Computed values

r2SCAN+rVV10 with HSE06 band edges predicts that the I-42d copper aluminum disulfide (101)/Pmc2_1 AlInN2 (100) [wurtzite (11-20)] interface has a valence offset (film less substrate) of -0.0205 eV and a conduction offset (film less substrate) of 0.600 eV.
r2SCAN+rVV10 with HSE06 band edges predicts that P21/m ZrSe3(001) on P4mm BaTiO3(100) has a valence offset (film less substrate) of 1.24 eV and a conduction offset (film less substrate) of -1.09 eV.